Calculated properties

formula	symmetry	functional	V_zz at the Ge nucleus [×10²¹ V/m²]	germanium electric field gradient (EFG) asymmetry parameter	size of the Ge NMR quadrupolar coupling C_Q [MHz]	highest Ge NQR frequency [MHz]	V_zz at the Bi nucleus [×10²¹ V/m²]	bismuth electric field gradient (EFG) asymmetry parameter
monoclinic Y6GeBi2Te3	C2/m, no. 12	r²SCAN+rVV10	-1.32	0.95	6.26	0.963	3.72	0.53